Calculated properties

Zn(Al) in normal spinel MgAl2O4 (site fraction 1/16) was studied in PBEsol, where its net spin moment of the cell equals 1 μB and its largest spin moment on one atom equals 0.151 μB. Within r²SCAN, P(O) in ilmenite-type NiTiO3 (site fraction 1/24) (remark: not the ground state) is found to have a net spin moment of the cell of 15 μB and a largest spin moment on one atom of 1.667 μB. V(Sc)⁰ in orthorhombic ScGaAl2N4 in Cmmm (cell size N_atoms = 32) was studied in PBEsol (remark: doubtful), where its net spin moment of the cell equals 0.489 μB and its largest spin moment on one atom equals 0.053 μB. Within PBEsol, V(K)⁰ (site 2 of 2) in rhombohedral K4NaAt5 in R-3m (cell size N_atoms = 30) (remark: doubtful: the moment doesn't fit the electron count, so bands are partly filled on this k-mesh) is found to have a net spin moment of the cell of 0.575 μB and a largest spin moment on one atom of 0.075 μB. Within r²SCAN, Cr(Pt)⁰ in tetragonal CrMn2Pt in P4/mmm (cell size N_atoms = 32) (remark: doubtful: the cell may not be fully relaxed) is found to have a net spin moment of the cell of 87.54 μB. Ti(Mo) in wolframite-type NiMoO4 in P2/c (site fraction 1/8) was studied in PBEsol (remark: not the ground state), where its net spin moment of the cell equals 14 μB and its largest spin moment on one atom equals 1.351 μB. V(Mg)⁰ (next to 3 S and 1 Se) in monoclinic Mg2Cd3SSe4 in Cm (cell size N_atoms = 30) was studied in r²SCAN (remark: doubtful: the moment doesn't fit the electron count, so bands are partly filled on this k-mesh), where its net spin moment of the cell equals 1.556 μB and its largest spin moment on one atom equals 0.251 μB. Within vdW-DF2, H substituting for Ga in InGaZnO4 in R3m (1 in 4) is found to have a net spin moment of the cell of 2 μB and a largest spin moment on one atom of 0.209 μB. Within r²SCAN, Cr substituting for Cu in chalcopyrite CuBSe2 in I-42d (1 in 8) is found to have a net spin moment of the cell of 5.002 μB and a largest spin moment on one atom of 4.103 μB. A neutral Al vacancy (5-fold site) in Al2O3 in P63/mmc (40-atom cell) was studied in PBEsol, where its net spin moment of the cell equals 3 μB and its largest spin moment on one atom equals 0.423 μB. Within LDA, Cr(P)⁰ (6-fold site) in hexagonal MgCr6P4 in P-6m2 (cell size N_atoms = 33) (remark: doubtful) is found to have a net spin moment of the cell of 1.634 μB. Within HSE06+D3(BJ), Zn substituting for In in InGa7Se6S2 in P3m1 (1 in 4) (remark: doubtful) is found to have a net spin moment of the cell of 0.500 μB and a largest spin moment on one atom of 0.106 μB. Within PBEsol+D3(BJ), Ge substituting for Al (site 4 of 4) in InAl2P3 in P3m1 (1 in 16) (remark: doubtful: the moment doesn't fit the electron count, so bands are partly filled on this k-mesh) is found to have a net spin moment of the cell of 0.555 μB and a largest spin moment on one atom of 0.099 μB. V(Mg)⁰ (site 3 of 3) in monoclinic Mg3ZnO4 in C2/m (cell size N_atoms = 32) was studied in r²SCAN (remark: doubtful), where its net spin moment of the cell equals 0.000 μB. Within LDA, Si substituting for Al in AgAlSe2 in P42/m (1 in 8) is found to have a net spin moment of the cell of 1 μB and a largest spin moment on one atom of 0.266 μB. Within mBJ, Be substituting for Li in ferroelectric LiTaO3 in R3c (1 in 8) (remark: doubtful) is found to have a net spin moment of the cell of 0.377 μB and a largest spin moment on one atom of 0.115 μB. Ba(i)⁰ in triclinic BaVSnF6 in P1 (cell size N_atoms = 27) was studied in PBEsol, where its net spin moment of the cell equals 7 μB and its largest spin moment on one atom equals 2.024 μB. Within r²SCAN, Ga substituting for Pt in Cs2PtCl4 in P4/mmm (1 in 4) is found to have a net spin moment of the cell of 1 μB and a largest spin moment on one atom of 0.319 μB. Within r2SCAN+rVV10, Mg(Au) in tetragonal Na3AuO2 in P4_2/mnm (site fraction 1/8) is found to have a net spin moment of the cell of 1 μB and a largest spin moment on one atom of 0.032 μB. Within r²SCAN, Pb(In) in hexagonal Ni3In (site fraction 1/6) (remark: doubtful) is found to have a net spin moment of the cell of 3.878 μB. Ba substituting for Rb in Rb2LiAlH6 in Fm-3m (1 in 8) was studied in SCAN (remark: doubtful), where its net spin moment of the cell equals 0.396 μB and its largest spin moment on one atom equals 0.020 μB. Nb(Mo) in tetragonal La2MoO5 in I4/m (site fraction 1/4) was studied in HISS (remark: doubtful: the run may have ended in a false, metastable or unconverged electronic or spin state), where its net spin moment of the cell equals 3 μB and its largest spin moment on one atom equals 0.409 μB. In substituting for Fe in FePt2Ni in P4/mmm (1 in 8) was studied in HSE06, where its net spin moment of the cell equals 39.27 μB and its largest spin moment on one atom equals 3.746 μB. V(Ge)⁰ (4-fold site) in monoclinic SnGe3Si2N8 in C2/m (cell size N_atoms = 28) was studied in AM05 (remark: doubtful: the moment doesn't fit the electron count, so bands are partly filled on this k-mesh), where its net spin moment of the cell equals 0.674 μB and its largest spin moment on one atom equals 0.138 μB. Within MVS, Sb(Mg) in rhombohedral Li2CaMgCl6 in R3 (site fraction 1/4) is found to have a net spin moment of the cell of 0.996 μB and a largest spin moment on one atom of 0.405 μB. Within PBEsol, Mn(B) in tetragonal CuBS2 in I-42d (site fraction 1/8) is found to have a net spin moment of the cell of 4 μB and a largest spin moment on one atom of 3.344 μB. Within r²SCAN, F substituting for O (site 5 of 5) in Co2B2O5 in P-1 (1 in 20) (remark: doubtful: the cell isn't fully relaxed) is found to have a net spin moment of the cell of 23 μB and a largest spin moment on one atom of 2.632 μB. Mn(Te) in beta-TeO3 (Mn doping level: 25%) was studied in vdW-DF-cx+U, where its net spin moment of the cell equals 1 μB and its largest spin moment on one atom equals 2.919 μB. Within PBEsol+D3, V(Na)⁰ (next to 4 Bi, 1 Cs and 6 Na) in trigonal CsNa5Bi2 in P3m1 (cell size N_atoms = 32) (remark: doubtful) is found to have a net spin moment of the cell of 0.000 μB and a largest spin moment on one atom of 0.000 μB. Within r²SCAN, Re(Mo)⁰ in orthorhombic Mo2VReTe8 in Imm2 (cell size N_atoms = 24) (remark: doubtful) is found to have a net spin moment of the cell of 0.250 μB and a largest spin moment on one atom of 1.106 μB. V(Li)⁰ (site 2 of 2) in monoclinic Li2MgIrO4 in P2/m (cell size N_atoms = 32) was studied in r²SCAN (remark: doubtful: two programs disagree under PBEsol), where its net spin moment of the cell equals 4.994 μB. Pd(Zn) in perovskite ZnGeO3 in Pnma (site fraction 1/8) was studied in mBEEF, where its net spin moment of the cell equals 2 μB and its largest spin moment on one atom equals 1.376 μB.